| Compound | Space group | System | Functional | Remark | Result | measured |
|---|---|---|---|---|---|---|
| InAl$_{2}$PAs$_{2}$ | I$\bar{4}$m2 | - | GLLB-SC | - | orientationally averaged effective hole mass (harmonic average) 0.260 mₑ | - |
| CaBaHfZrO$_{6}$ | Pm | +3% uniaxial strain along [100], other dimensions held | r2SCAN | doubtful | orientationally averaged effective hole mass (harmonic average) 1.983 mₑ | - |
| magnesium thioaluminate | Fd$\bar{3}$m | - | PBEsol | - | orientationally averaged effective hole mass (harmonic average) 0.802 mₑ | - |
| zincblende aluminum phosphide | - | +1.2% uniaxial strain along [110] | r2SCAN | - | orientationally averaged effective hole mass (harmonic average) 0.363 mₑ; elastic strain energy 1.233 meV/atom; uniaxial stress (tension positive) 1.596 GPa | - |
| tantalum pentoxide | Pmmn | -3% uniaxial strain along [001] | GLLB-SC | - | orientationally averaged effective hole mass (harmonic average) 2.076 mₑ | - |
| MgGeNP | P3m1 | -1% uniaxial strain along [11-20] | optB88-vdW | - | orientationally averaged effective hole mass (harmonic average) 0.330 mₑ | - |
| In2GaAlS6 | Cm | - | r2SCAN | - | orientationally averaged effective hole mass (harmonic average) 1.182 mₑ | - |
| Sc$_{2}$GeSiO$_{7}$ | Cm | -1.6% biaxial strain in the (001) plane | PBEsol | doubtful | orientationally averaged effective hole mass (harmonic average) 3.243 mₑ | - |
| GeZr$_{2}$O$_{6}$ | C2 | +1.5% uniaxial strain along [001] | mBJ | doubtful | orientationally averaged effective hole mass (harmonic average) 5.464 mₑ | - |
| ScAl3O6 | R-3 | - | r2SCAN | doubtful | orientationally averaged effective hole mass (harmonic average) 1.364 mₑ | - |
| Be2ZnCd3SSe5 | P3m1 | - | PBE | - | orientationally averaged effective hole mass (harmonic average) 0.337 mₑ; VRH shear modulus G 20.83 GPa; E$_{VRH}$ 55.28 GPa; elastic tensor component C$_{11}$ 74.53 GPa; elastic tensor component C$_{12}$ 37.50 GPa | - |
| Ba3SrTa2O9 | P63/mmc | -2.4% biaxial strain in the (10-10) plane | SCAN | - | orientationally averaged effective hole mass (harmonic average) 2.876 mₑ | - |
| α-SnSe | Pnma | - | LDA | doubtful: the k-points may have missed a band edge, or a crossing of bands | orientationally averaged effective hole mass (harmonic average) 0.196 mₑ | hole mass = 0.15 m_e (orthorhombic, density-of-states) |
| Ga$_{4}$Br$_{7}$ | R$\bar{3}$m | -0.75% biaxial strain in the (0001) plane | r2SCAN | - | orientationally averaged effective hole mass (harmonic average) 2.453 mₑ; elastic strain energy 0.529 meV/atom; mean in-plane stress σ$_{∥}$ (positive = tensile) -0.276 GPa | - |
| Ag$_{2}$TaNbO$_{6}$ | R3 | - | LDA | - | orientationally averaged effective hole mass (harmonic average) 1.810 mₑ | - |
| Li$_{2}$SnWO$_{6}$ | P4/m | at 2.5 GPa | LAK | doubtful | orientationally averaged effective hole mass (harmonic average) 1.661 mₑ | - |
| ordered Sn$_{0.75}$Si$_{0.25}$O$_{2}$ | R$\bar{3}$ | -0.5% biaxial strain in the (0001) plane | optB88-vdW | - | orientationally averaged effective hole mass (harmonic average) 2.804 mₑ; elastic strain energy 0.794 meV/atom; mean in-plane stress σ$_{∥}$ (positive = tensile) -2.436 GPa | - |
| Li$_{2}$SbAsO$_{6}$ | R$\bar{3}$ | R-3 order with 100% unlike pairs | r2SCAN | doubtful | orientationally averaged effective hole mass (harmonic average) 3.315 mₑ | - |
| Hf$_{3}$GeO$_{8}$ | Amm2 | - | PBEsol | doubtful | orientationally averaged effective hole mass (harmonic average) 1.578 mₑ | - |
| wurtzite magnesium telluride | - | - | PBEsol | - | orientationally averaged effective hole mass (harmonic average) 0.441 mₑ | - |
| Ga$_{4}$Al$_{2}$PAs$_{5}$ | Cm | - | r2SCAN | - | orientationally averaged effective hole mass (harmonic average) 0.189 mₑ | - |
| Be$_{4}$TeO$_{7}$ | F$\bar{4}$3m | -1% biaxial strain in the (111) plane | PBEsol | - | orientationally averaged effective hole mass (harmonic average) 1.431 mₑ; elastic strain energy 2.698 meV/atom; mean in-plane stress σ$_{∥}$ (positive = tensile) -4.432 GPa | - |
| PZT 50/50 | Amm2 | +1% uniaxial strain along [100] | LDA | - | orientationally averaged effective hole mass (harmonic average) 0.526 mₑ; elastic strain energy 0.705 meV/atom; uniaxial stress (tension positive) 1.804 GPa | - |
| RbLiTa$_{2}$O$_{6}$ | Pmm2 | +1% uniaxial strain along [100] | SCAN | doubtful | orientationally averaged effective hole mass (harmonic average) 1.737 mₑ | - |
| HfPtSi | F-43m | - | revPBE | - | orientationally averaged effective hole mass (harmonic average) 0.417 mₑ | - |
| Sc$_{2}$H$_{3}$Br$_{3}$ | R32 | - | PBE+D3(BJ) | - | orientationally averaged effective hole mass (harmonic average) 0.516 mₑ; VRH shear modulus G 37.45 GPa; E$_{VRH}$ 90.60 GPa; Poisson's ratio (Voigt–Reuss–Hill average) 0.210 | - |
| cristobalite-type BPO4 | I-4 | -1% uniaxial strain along [110] | r2SCAN | doubtful | orientationally averaged effective hole mass (harmonic average) 3.657 mₑ | - |
| ordered Ge$_{0.2}$Si$_{0.8}$C | R3m | on the lattice of SnSi4C5 | GFN1-xTB (tight binding) | - | orientationally averaged effective hole mass (harmonic average) 0.875 mₑ | - |
| ZnPtF$_{6}$ | R$\bar{3}$ | +1% uniaxial strain along [11-20], other dimensions held | PBEsol | doubtful | orientationally averaged effective hole mass (harmonic average) 3.173 mₑ | - |
| SnAl$_{2}$HfO$_{6}$ | R3 | - | PBEsol | - | orientationally averaged effective hole mass (harmonic average) 1.246 mₑ | - |
| strontium titanate | Amm2 | - | WC | doubtful | orientationally averaged effective hole mass (harmonic average) 1.203 mₑ | - |
| NbVO$_{5}$ | Cm | +0.8% biaxial strain in the (001) plane | PBEsol | - | orientationally averaged effective hole mass (harmonic average) 2.069 mₑ; elastic strain energy 1.595 meV/atom; mean in-plane stress σ$_{∥}$ (positive = tensile) 2.707 GPa | - |